DFT results

PBE0 run on CaAl2C2 in P-3m1, -2.4% biaxial strain in the (0001) plane finished: theoretical minimum direct band gap = 3.525 eV